RhTi<sub>2</sub>Te<sub>4</sub> (C2/m, No. 12) by r²SCAN → mean spins with what they induce (Ti) 0.85 μB
VMoCr2 (Fm-3m) by r²SCAN → mean spins with what they induce (V) 1.09 μB, mean spins with what they induce (Cr) 0.89 μB
CsCeNiS<sub>3</sub> (Cmcm, No. 63) by r2SCAN+rVV10 → mean spins with what they induce (Ni) 1 μB
La<sub>5</sub>Rh<sub>2</sub>O<sub>12</sub> (C2/m, No. 12) by r²SCAN → mean spins with what they induce (Rh) 1.5 μB
Sc<sub>6</sub>CSb<sub>2</sub> (Fm-3m, No. 225) by r²SCAN → mean spins with what they induce (Sc) 0.68 μB
Pr<sub>2</sub>Co<sub>2</sub>Al (Immm, No. 71) by r²SCAN → mean spins with what they induce (Co) 1.18 μB
KGd(CO<sub>3</sub>)F<sub>2</sub> (Fddd, No. 70) by r²SCAN → mean spins with what they induce (Gd) 7 μB
TbNi(SO4)(OH)3 (Pnma, no. 62) by r2SCAN+U → mean spins with what they induce (Ni) 2 μB
PbFe2V2O8F2 (C2/m) by r2SCAN+U → mean spins with what they induce (Fe) 5 μB
Li<sub>2</sub>CrV(P<sub>2</sub>O<sub>7</sub>)<sub>2</sub> (P1, No. 1) by r2SCAN+U → mean spins with what they induce (Cr) 3 μB, mean spins with what they induce (V) 2 μB
KTl<sub>2</sub>V<sub>3</sub>F<sub>12</sub> (R-3m, No. 166) by r2SCAN+U → mean spins with what they induce (V) 2 μB
NiSO<sub>4</sub> (Pnma, No. 62) by r2SCAN+U → mean spins with what they induce (Ni) 2 μB
Ba<sub>2</sub>SrRhO<sub>6</sub> (C2/m, No. 12) by r²SCAN → mean spins with what they induce (Rh) 2.9 μB
TiCo<sub>2</sub>Zn (P4/mmm, No. 123) by r²SCAN → mean spins with what they induce (Co) 0.69 μB
V<sub>3</sub>MoCr<sub>2</sub> (P4/mmm, No. 123) by r²SCAN → mean spins with what they induce (Cr) 1.7 μB
Sr<sub>2</sub>InWO<sub>6</sub> (P2<sub>1</sub>/c, No. 14) by r2SCAN+U → mean spins with what they induce (W) 1 μB